Simulation summary

crystal, case, method, remark, result
H-Si(110) surface with each top Si atom singly terminated, "etch step (*Si)(*SiH)2Si(OH) + H2O(g) + NH3(g) → (*Si)(*SiH)Si(OH)2 + *SiH2 + NH3(g) (H2O breaking the Si-Si chain bond, with NH3 as the proton's relay), 1.25 nm² cell", HSE06-D3(BJ)//r2SCAN+rVV10 with a CCSD(T) cluster correction, r2SCAN+rVV10 missed its lab check on barriers, activation barrier (from the adsorbed state) 2.54 eV; transition-state energy (relative to the separated reactants) 1.73 eV; reverse barrier (from the adsorbed products) 1.99 eV
"methylated amorphous SiO2 (a model of SiOCH), with 2.8 Si-CH3 and 1.4 OH per nm², carrying the product of O-H* + Mo(NtBu)2(NMe2)2 → O-Mo(NtBu)2(NMe2)* + HNMe2", "reaction Mo(NtBu)2(NMe2)* + H2 → MoH(NtBu)(NHtBu)(NMe2)*, 1.45 nm² cell", HSE06-D3(BJ)//r2SCAN+rVV10, not checked against measurements; one patch of a glass that a learned potential made; the reference surface relaxed to a lower form; the slab may have a lower form, activation barrier (from the adsorbed state) 1.54 eV; transition-state energy (relative to the separated reactants) 1.46 eV; reaction energy (from the separated reactants to the adsorbed products) -0.16 eV
"H/Si(001)-(2×1), H-covered everywhere but the reaction site", "reaction SiHCl3(g) → SiHCl2* + Cl* (dissociative adsorption) at the two atoms of one dimer (bare Ge and bare Ge), 2.36 nm² cell", HSE06-D3(BJ)//r2SCAN+rVV10, r2SCAN+rVV10 missed its lab check on barriers, activation barrier (from the adsorbed state) 0.36 eV; transition-state energy (relative to the separated reactants) -0.18 eV; reverse barrier 1.75 eV; overall barrier (largest rise from any state to a later one) 0.36 eV